DFT results

formula	case	theory	remark	reactive adsorption energy from the gas (negative if exothermic) [eV]
hexafluorobutadiene adsorbed on α-cristobalite SiO2(101) with 4.9 Si-CH3 per nm²	coverage 0.61 per nm², reacted: C5H3F6 (with CH3 from the surface, on Si)	rev-vdW-DF2//r2SCAN+rVV10	not checked against measurements; other products may be lower	-0.77
clean alpha-phase Al2O3(0001) substrate after HCOOH adsorption	coverage 0.73 per nm², reacted: split into CHO2 (on Al) and H (on O), 1 O-H bond opened	HSE06-D3//r2SCAN+rVV10	other products may be lower	-2.41
atomic O adsorbed on aminated monoclinic HfO2(001), with 3.8 bridging NH2 and 3.8 bridging OH per nm²	coverage 0.95 per nm², reacted: NOH2 (with NH2 from the surface, on Hf)	HSE06-D3//r2SCAN+rVV10	not checked against measurements; the surface is metastable, as it has a lower form; other products may be lower	-3.28
AlMe2Cl on clean Re(0001)	coverage 0.95 per nm², reacted: split into AlC2H6 (on Re) and Cl (on Re), 1 Al-Cl bond opened	rev-vdW-DF2	the same calculation in r2SCAN+rVV10 missed its lab check; counts from the monomer, though the vapour can be largely dimers; other products may be lower	-2.02
SF4 adsorbed on Si(100)-(2×1), with one H on each dimer atom	coverage 0.85 per nm², reacted: split into SF2 (on Si) and 2 × F (on Si), 2 S-F bonds opened	ωB97M-V//r2SCAN+rVV10	not checked against measurements; other products may be lower	-2.84
CO2 adsorbed on bare TiN(111), ending in Ti	coverage 1.08 per nm², reacted: split into CO (on Ti) and O (on Ti), 1 C-O bond opened	r2SCAN+rVV10	this method missed its lab check; the slab's magnetism is unchecked; the slab's magnetism is probably much exaggerated; other products may be lower	-5.86
methyl alcohol adsorbed on a bare (10-10)-oriented AlN substrate	coverage 1.08 per nm², reacted: split into CH3O (on Al) and H (on N), 1 O-H bond opened	r2SCAN+rVV10	not checked against measurements; other products may be lower	-3.13
PH3 adsorbate on the clean (111) surface of rhodium	coverage 1.01 per nm², reacted: split into PH (on Rh) and 2 × H (on Rh), 2 P-H bonds opened	rev-vdW-DF2	the same calculation in r2SCAN+rVV10 missed its lab check; other products may be lower	-3.22
MoOCl4 on clean NiSi(010) (Pnma setting, b the shortest axis)	coverage 0.89 per nm², reacted: split into MoOCl3 (on Ni and Si) and Cl (on Si), 1 Mo-Cl bond opened	r2SCAN+rVV10	not checked against measurements; the thin slab distorts; the surface is metastable, as it has a lower form; other products may be lower	-4.64
COS adsorbed on bare Co(0001)	coverage 1.19 per nm², reacted: split into CO (on Co) and S (on Co), 1 S-C bond opened	vdW-DF2	the same calculation in r2SCAN+rVV10 missed its lab check; other products may be lower	-2.19
HBr/Ge(100)-(2×1) with OH and H on opposite ends of each dimer and every OH on the same side of the row	coverage 0.78 per nm², reacted: split into Br (unbound) and H (on O), 1 Br-H bond opened	HSE06-D3//r2SCAN+rVV10	not checked against measurements; other products may be lower	-1.00
BuSH adsorbed on bare Ru(0001)	coverage 0.99 per nm², reacted: split into C4H9S (on Ru) and H (on Ru), 1 S-H bond opened	vdW-DF2	the same calculation in r2SCAN+rVV10 missed its lab check; other products may be lower	-2.14
GeH4 adsorbed on the clean Si-Co-Si-terminated CoSi2(111) surface	coverage 0.91 per nm², reacted: split into GeH2 (on Co and Si) and 2 × H (on Si), 2 Ge-H bonds opened	vdW-DF2	not checked against measurements; other products may be lower	-0.60
Hf(NMe2)4 adsorbed on bare rutile TiO2(110)	coverage 0.87 per nm², reacted: split into HfC6H18N3 (on O and Ti) and C2H6N (on Ti), 1 Hf-N bond opened	RPBE-D3//r2SCAN+rVV10	not checked against measurements; depends on the slab's thickness; other products may be lower	-3.51
XeF2 adsorbed on hydroxylated monoclinic ZrO2(-111) with 4.5 × 10¹⁴ bridging OH per cm²	coverage 0.75 per nm², reacted: split into Xe (unbound) and 2 × F (on Zr), 2 Xe-F bonds opened	r2SCAN+rVV10	not checked against measurements; other products may be lower	-3.25
NH adsorbed on β-Si3N4(0001) with 6.0 NH2 and 6.0 NH per nm²	coverage 0.67 per nm², reacted: N2H3 (with NH2 from the surface, on Si)	ωB97M-V//r2SCAN+rVV10	not checked against measurements; other products may be lower	-2.61
Zr(NMe2)4 adsorbed on 4H-SiC(0001), with one OH on each top Si atom	coverage 1.02 per nm², reacted: ZrC8H26N4 (with H2 from the surface, on O)	HSE06-D3//r2SCAN+rVV10	not checked against measurements; an idealized termination; other products may be lower	-2.63
MoO2Cl2 on the rutile SnO2 (110) surface, bare	coverage 0.78 per nm², reacted: split into MoO2Cl (on O and Sn) and Cl (on Sn), 1 Mo-Cl bond opened	rev-vdW-DF2//r2SCAN+rVV10	not checked against measurements; depends on the slab's thickness; other products may be lower	-2.69